Computed values

We ran r2SCAN on an O atom (bonded to 1 In, 1 Ga and 2 Zn; 2.52 Å from the defect) at an O vacancy (charge +2; the missing O was bonded to 2 Ga and 2 Zn; nearest metals Ga at 2.1 Å, Zn at 2.2 Å, Zn at 2.3 Å, Ga at 2.3 Å and In at 3.4 Å) in amorphous InGaZnO$_4$ generated with a cooling rate of 3 K/ps (remark: not checked against measurements; a learned potential made the glass; without the cell's charged background, about 0.2 eV higher per unit of positive charge; with the core hole its sign may differ) and found that its initial-state O 1s binding-energy shift (relative to its element's mean in the defect-free film) is 0.82 eV and its initial-state O 1s binding-energy shift (relative to the same atom without the defect) is 0.72 eV.